First-principles data

Compound & System & Theory & Remark & ¹⁷O quadrupole coupling C_Q (eQV_zz/h) [MHz] \\
\hline
amorphous In-Ga-O with In:Ga = 1:1 & O atom (bonded to 1 In and 2 Ga; 3.63 Å from the defect) at interstitial H (charge +1; as a hydroxyl; nearest metals Ga at 2.4 Å, Ga at 2.7 Å, In at 2.8 Å, In at 2.8 Å and In at 2.8 Å) & LAK on r2SCAN geometries & such values missed their lab check; a learned potential made the glass & 3.77 \\
amorphous In-Ga-O with In:Ga = 2:1 & O atom (bonded to 3 In; 2.75 Å from the defect) at interstitial H (charge -1; as a hydroxyl; nearest metals Ga at 2.5 Å, In at 2.6 Å, In at 2.7 Å, Ga at 2.8 Å and In at 3.5 Å) & LAK on r2SCAN geometries & such values missed their lab check; a learned potential made the glass; it may ionize in a larger cell; metals trap two of the electrons, and in HSE06 such forms are almost never as stable as charge +1 & 3.88 \\